formula & space group & system & theory & remark & result \\
\hline
baddeleyite-type hafnia & - & Ru_Hf defect, total magnetic moment 2 μB for q = 0 and 1 μB for q = -1 & DD-r²SCAN & such values missed their lab check & Franck–Condon shift d_FC in charge state 0, from the geometry of charge state -1 0.87 eV; Huang–Rhys factor in charge state 0, starting from the geometry of charge state -1 16; 1D effective phonon energy ħΩ, charge 0, 0/-1 CCD 48 meV; Franck–Condon shift d_FC in charge state -1, from the geometry of charge state 0 0.89 eV; Huang–Rhys factor in charge state -1, starting from the geometry of charge state 0 16; 1D effective phonon energy ħΩ, charge -1, 0/-1 CCD 47 meV \\
wurtzite GaN & P63mc & B on Ga's site next to P on N's site, charge 0, atom: P with 1 B at 1.96 Å and 3 Ga at 2.23 Å, part of the defect & r²SCAN ΔSCF & such values missed their lab check, which had only other elements & P 2p BE shift referenced to the phosphorus-on-gallium defect with charge +2 -6.04 eV; initial-state contribution to the P 2p core-level shift relative to substitutional P on the Ga site in charge state +2 -5.59 eV; final-state screening term in ΔE_B(P 2p) relative to P_Ga(q = +2) -0.45 eV \\